clean NiSi(010) slab (Miller indices referred to the Pnma cell with b shortest), surface Ni atom (bonded to 4 Si, and to Cl of the adsorbate; 0.1 Å above the adsorbate-free surface's top heavy atom) beside reacted AlMeCl2 (split into AlCl2 (on Ni and Si) and CH3 (on Si)), surface coverage 0.89 nm⁻² by r²SCAN ΔSCF on r²SCAN+rVV10 geometries (remark: its lab check passed, but had no case like this; the thin slab distorts; the surface is metastable, as it has a lower form; its calibration, in a metal, may not carry over; other products may be lower) => Ni 2p3/2 core-level binding energy relative to EF (calibrated against one experimental peak) 852.76 eV
bare (110) face of NiAl, surface Ni atom (bonded to 6 Al and 3 Ni, and to C and Ni of the adsorbate; 0.1 Å above the adsorbate-free surface's top heavy atom; one of 2 alike) beside reacted Ni(CO)4 (split into C3NiO3 (on Al and Ni) and CO (on Ni)), surface coverage 1.08 nm⁻² by RPBE ΔSCF on r²SCAN+rVV10 geometries (remark: its lab check passed, but had no case like this; other products may be lower) => Ni 2p3/2 core-level binding energy relative to EF (calibrated against one experimental peak) 853.41 eV, Ni 2p3/2 core-level shift with respect to the substrate line 0.54 eV